compound, symmetry, case, theory, electron work function [eV]
Y3Cu5, Cmcm, (041) surface, r2SCAN meta-GGA, 3.11
Mn3Ir5, Cmmm, (221) surface, r2SCAN meta-GGA, 5.02